Calculated properties

According to r2SCAN meta-GGA, Ag2TlAsS4 (0 1 0) (I222) (13.6 Å slab) (remark: doubtful: the cells may differ in a second way, such as a distortion that only some of them made, so their differences needn't come from the stated change) has a VBM depth below vacuum of 5.46 eV.
According to HSEsol, a 2D sheet of SnFBr (P21/m) (1L) has an EA of 2.63 eV.
According to r2SCAN meta-GGA, V3Cr (1 1 0) (P4/mmm) (8.2 Å slab) has a vacuum work function of 4.82 eV.
According to MACE-MPA-0 (machine-learned potential), MnCo3B2 (Fmm2) has an atomic volume of 8.7 Å³/atom.
According to DFT-LDA, MgHgZn6S4Se4 (Fmm2) has an electron effective mass of 0.10 m_0.
At the r2SCAN meta-GGA level, TiHfNbC3 (I4mm) shows a formation energy of -0.97 eV per atom.
According to r2SCAN+rVV10, a neutral Br vacancy (V_Br) in Ag2RhBr6 (P-31m) (27-site supercell) has a density of electronic states g(E) within roughly 0.4 eV on either side of the Fermi level of 0.675 states/eV per atom.
At the r2SCAN meta-GGA level, CaAgF3 (R3c) shows a formation energy of -2.94 eV per atom.
According to r2SCAN meta-GGA, Cu2Ta3NbSb6 (Fmm2) has an avg. distance from Ta to its 9 NNs of 2.877 Å.
According to SOGGA, Ti2CoZn (1 1 0) (P4/mmm) (10.6 Å slab) has a density of electronic states g(E) within roughly 0.2 eV on either side of the Fermi level of 0.986 states/eV per atom, a spin polarisation near the Fermi level of 23.20 % and a maximum site-projected spin moment of 0.923 μB.
According to r2SCAN meta-GGA, Ga2Al3Sb2P3 (Cm) has an atomic volume of 23.5 Å³/atom.
According to DFT (PBEsol), a (010) film of Ag3O4 (about 9 Å thick, with N for the outermost O) has a vacuum work function of 5.52 eV.
At the BEEF-vdW level, BaCaCdPAs (0 1 0) (Cmc21) (8.6 Å slab) shows a calculated lowest direct bandgap of 0.417 eV.
At the rMS-RPBEl level, Sr3IrN3 (P63/m) shows a density of electronic states g(E) within roughly 0.4 eV on either side of the Fermi level of 0.605 states/eV per atom.
At the DFT (PBEsol) level, a Pb dopant on a Bi site (Pb_Bi) in Cs2LaBiSe4 (P2/m) (site fraction 1/4) shows a calculated maximum bandgap in the neighbourhood of the Fermi energy of 1.629 eV and a calculated E_LUMO − E_HOMO of 0.000 eV.
According to HSE06 hybrid DFT, Cr substituting for Bi in Ba2BiTaO6 (C2/m) (1 in 4) has a ΔE_sub of -2.66 eV.
At the HSE06 hybrid DFT level, the (100) surface of Ga2BAs2Sb (Imm2) (3.9 Å film) shows a VBM depth below vacuum of 5.58 eV.
At the DFT (PBEsol) level, CsGaCl3 (P-1) (remark: without LO-TO splitting) shows a highest optical phonon frequency at Γ of 364 cm⁻¹.
At the r2SCAN meta-GGA level, Cd2Al3InO8 (R-3m) shows a formation energy of -2.43 eV per atom.
According to DFT (PBEsol), Pb5SSe2Te2 (Immm) has a Hill shear modulus of 24.60 GPa, an E_Hill of 63.35 GPa, a Poisson's ratio νH in the Hill approximation of 0.288, a polycrystalline longitudinal elastic wave velocity vl of 3.165 km/s and a S-wave velocity of the polycrystalline material of 1.728 km/s.
At the MACE-MPA-0 (machine-learned potential) level, a Si dopant on a Ti site (Si_Ti) in Ba2TiO4 (P21/c) (site fraction 1/4) shows a ΔE_sub of 0.45 eV.
According to PET-MAD-S 1.6 (machine-learned potential), Rb2PdF3Cl (1 1 0) (Amm2) (5.3 Å slab) has a surface energy of 0.33 J m-2.
According to DFT (PBEsol), Hf2CoSn (P21/m) has an atomic volume of 19.0 Å³/atom.
According to r2SCAN+SOC, a Sn dopant on a Mg site (Sn_Mg) (8-fold site) in Mg5Zn3 (P63/mcm) (site fraction 1/20) (remark: doubtful: it includes the strain energy of another functional's geometry) has a ΔE_sub of 0.34 eV.